Simulation summary

r2SCAN on HSE06 geometries run on indium gallium zinc oxide (InGaZnO4) [P2/m], V_Zn-Al_Ga pair, Ga and Zn arranged in rows, defect charge -1, total spin 1/2, approximate point group C1 (remark: this charge is never the stable one) finished: net spin on all the Al atoms = 0.00 electrons, net spin on all the Ga atoms = -0.02 electrons, net spin on all the In atoms = 0.00 electrons, net spin on all the O atoms = 1.00 electrons, net spin on all the Zn atoms = 0.02 electrons
DFT-r2SCAN run on indium monoarsenide (InAs), Hf_In defect, q = +1 (remark: the host's gap nearly or wholly closes in this functional) finished: stretching force constant between Hf and As (the 4 nearest As) = 7.4 eV/Å²
scalar-relativistic r2SCAN run on isolated neutral V–Bi diatomic system, lowest potential curve found, separated-atom asymptote set to zero (remark: not checked against measurements; r2SCAN's free V atom has a configuration that isn't the lowest in CCSD(T); lacks spin-orbit coupling, which matters here) finished: interaction energy (1.6 Å apart) = 16.70 eV, interaction energy (1.8 Å apart) = 6.335 eV, interaction energy (2 Å apart) = 1.429 eV, interaction energy (2.2 Å apart) = -0.815 eV, interaction energy (2.4 Å apart) = -1.663 eV
DD-PBE0 on HSE06 geometries run on 4H-carborundum, Fe_Si defect, 4H polytype, charge -2, spin 2, on the hexagonal site of Si, about Cs symmetry, nucleus: Si with 4 C at 1.81 to 1.91 Å, 3.08 Å from the atom with the most spin (remark: sensitive to the k-mesh; the isotropic part lacks core polarization) finished: isotropic ²⁹Si hyperfine coupling a = -5.59 MHz, axial ²⁹Si hyperfine coupling b (A∥ = a + 2b) = -0.56 MHz
optB88-vdW//r2SCAN+rVV10 run on amorphous SiO2 with 4.1 OH per nm², reaction [C2H5O]* + MoO2Cl2 → Cl* + [C2H5O]MoO2Cl at a full inhibitor layer of ethanol (bound by EtOH + OH* → C2H5O* + H2O; 3.4 per nm²), 1.45 nm² cell (remark: not checked against measurements; one patch of a glass that a learned potential made; the slab has a lower form) finished: reaction energy (from the separated reactants to the adsorbed products) = 0.02 eV, reaction energy (from the separated reactants to the separated products) = 0.49 eV
DFT-r2SCAN run on an interstitial N2 molecule in amorphous In-Ga-Zn oxide (In:Ga:Zn = 4:2:3), charge 0, as an N2 molecule, with N bonded to Zn at 2.42 Å, and N bonded to Zn at 2.27 Å (remark: a learned potential made the glass) finished: N-N bond length = 1.095 Å, highest harmonic wavenumber of the defect's atoms, with the host held = 2366 cm-1, mean Bader charge of that N = -0.06 e
scalar-relativistic r2SCAN run on an isolated pair of neutral B and Sb atoms, lowest electronic state found, spin-unrestricted finished: net number of unpaired spins (1 Å apart) = 0.00, net number of unpaired spins (1.1 Å apart) = 0.00, net number of unpaired spins (1.2 Å apart) = 0.00, net number of unpaired spins (1.3 Å apart) = 0.00, net number of unpaired spins (1.4 Å apart) = 0.00, net number of unpaired spins (1.5 Å apart) = 0.00
DFT-r2SCAN run on amorphous phase of In-Ga-Zn-O with 1:3:6 cation stoichiometry, O atom (bonded to 1 Ga and 2 Zn; 3.00 Å from the defect) at interstitial H (charge +1; as a hydroxyl; nearest metals Ga at 2.4 Å, Zn at 2.4 Å, Ga at 2.6 Å, In at 2.9 Å and Ga at 3.1 Å) (remark: not checked against measurements; a learned potential made the glass; without the cell's charged background, about 0.2 eV higher per unit of positive charge; with the core hole its sign may differ) finished: initial-state O 1s binding-energy shift (relative to its element's mean in the defect-free film) = -0.08 eV, initial-state O 1s binding-energy shift (relative to the same atom without the defect) = 0.14 eV